Simulation summary

At the DFT-HSE06 level, the Pt2NiCuAl6(11-20) surface (space group P3m1) (4.1 Å slab) shows a computed energy gap of 0.00 eV.

At the MS-PBEl level, a neutral molybdenum vacancy in Zr3MoRh2 (space group P4/mmm) (supercell of 24 atoms) shows a DOS near EF (about ±0.4 eV) of 0.746 states/eV per atom.

According to DD-PBE0, Cd substituting for Ga in GaAl4P2As3 (space group R3m) (1 in 4) (remark: doubtful: differences from other cells or methods may come from unequal k-meshes, smearings or other settings) has a computed largest energy gap near the Fermi level of 1.126 eV, a net magnetic moment of the simulation cell (spin only) of 0.000 μB and a maximum atom-resolved spin moment of 0.000 μB.

At the DFT-r2SCAN level, V5Si (space group Cmmm) shows a DOS near EF (about ±0.4 eV) of 0.960 states/eV per atom.

At the r2SCAN+D3(BJ)-ATM level, a (010)-oriented surface of Y2Zr2O7 (yttrium zirconate) (space group C2/m) (9.4 Å slab) shows a surface formation energy of 1.42 J m⁻².

According to DFT-HSE06, a (110) film of CaScAu4 (about 10 Å thick, with Ag for the outermost Au) has a computed energy gap of 0.00 eV.

At the DFT-PBEsol level, Ga substituting for Al in Sc4AlN3 (space group P63/mmc) (16.7% Ga) shows a DOS near EF (about ±0.4 eV) of 0.279 states/eV per atom.

According to DFT-HSE06, the Ag3Cu2(101) surface (space group P4/mmm) (11.1 Å slab) has a computed energy gap of 0.00 eV.

At the DFT-HSE06 level, palladium-site silver in Pd2Sn3 (space group P6_3/mmc) (sublattice concentration 1/12) shows an energy of substitution of 1.64 eV.

At the DFT-PBEsol level, La5P4Sb (space group C2/m) shows a DOS near EF (about ±0.2 eV) of 0.165 states/eV per atom, a G_VRH of 41.02 GPa, a Hill-averaged Young's modulus of 103.4 GPa, a ν_VRH of 0.261, a longitudinal sound speed in the polycrystalline material of 4.766 km/s and a S-wave velocity of the polycrystalline material of 2.712 km/s.

At the DFT-r2SCAN level, a neutral zinc vacancy (site 6 of 7) in Zn7S2Te5 (space group R3m) (supercell of 42 atoms) shows an avg. 1NN radial relaxation around the defect (+ outward, − inward) of -0.152 Å and a largest displacement of a host atom of 0.198 Å.

According to DFT-HSE06, a neutral silicon vacancy (site 4 of 7) in GeSi7 (space group C2/m) (48-site supercell, μ_Ge at the Ge-rich limit) (remark: doubtful: it includes the strain energy of another functional's geometry) has a formation energy of 4.37 eV.

At the DFT-PBEsol level, a (100) film of RbO2 (about 10 Å thick, with Cs for the outermost Rb) shows a workfunction of 3.54 eV.

At the DFT-r2SCAN level, a neutral zirconium vacancy (next to 1 Sc, 12 Zn and 3 Zr) in ScZr3Zn8 (space group P3m1) (supercell of 36 atoms) shows a DOS near EF (about ±0.4 eV) of 0.817 states/eV per atom.

At the DFT-HSE06 level, a neutral sulfur vacancy in LiAgAl2S4 (space group I-42m) (40-atom simulation cell, with respect to the elemental phases) shows a formation energy of 3.42 eV.

At the r2SCAN+rVV10 level, hafnium-site niobium in MnHfF6 (space group R-3) (sublattice concentration 1/4) (remark: doubtful: it relaxed to a cell whose proportions differ from the given one's by over 8%) shows a net magnetic moment of the simulation cell (spin only) of 21 μB and a maximum atom-resolved spin moment of 4.432 μB.